{"formula": "bare Cu(111)", "case": "reaction PhPO3H2 → C6H6O3P* + H* (by C-H scission; PhPO3H2 = phenylphosphonic acid), 0.88 nm² cell", "xc": "r2SCAN+rVV10", "Bader charge of the reacting Cu atom at the transition state [e]": 0.13, "Bader charge of the reacting C atom at the transition state [e]": -0.23, "Bader charge of the reacting H atom at the transition state [e]": -0.06}